DFT results

Task: estimate the RPBE result for intergranular diffusion of nitrogen along the Σ5(210)[001] symmetrical tilt boundary of bcc molybdenum (remark: the same calculation in r2SCAN missed its lab check; may depend on the cell's width).
Answer: N_i migration barrier, [001] direction 0.84 eV